First-principles data

Bi on Si's site next to Te on Si's site in diamond cubic Si in Fd-3m (charge 0, spin 1/2, about C3v symmetry, nucleus: Si with 4 Si at 2.36 Å, 4.48 Å from the atom with the most spin, mean of 3 alike, the higher in isotropic coupling's size of 2 such) was studied in PBEsol on HSE06 geometries (remark: probably depends on the cell's size; the isotropic part lacks core polarization), where its isotropic part of the ²⁹Si hyperfine tensor equals -24.2 MHz and its anisotropic HF interaction constant b for ²⁹Si (defined by A∥ = a + 2b) equals 0.10 MHz.
Within DD-PBE0 on HSE06 geometries, the S_C-V_C associate in 4H-silicon carbide (4H polytype, charge +1, spin 1/2, on the hexagonal site of C and the quasi-cubic site of C, about Cs symmetry, nucleus: Si with 4 C at 1.87 to 1.90 Å, 3.07 Å from the atom with the most spin, mean of 2 alike) (remark: rough, as it's sensitive to the k-mesh; the isotropic part lacks core polarization) is found to have an isotropic part of the ²⁹Si hyperfine tensor of -5.88 MHz and an anisotropic HF interaction constant b for ²⁹Si (defined by A∥ = a + 2b) of -2.51 MHz.
Si on N's site next to Ti on Si's site in beta-Si3N4 in P63/m (charge +2, spin 3/2, on the N site with 3 Si at a mean 1.74 Å, about Cs symmetry, nucleus: Si with 4 N at 1.71 to 1.78 Å, 3.09 Å from the atom with the most spin, mean of 2 alike) was studied in PBEsol on HSE06 geometries (remark: the ground state is unsure; the isotropic part lacks core polarization), where its isotropic part of the ²⁹Si hyperfine tensor equals -6.90 MHz and its anisotropic HF interaction constant b for ²⁹Si (defined by A∥ = a + 2b) equals -0.38 MHz.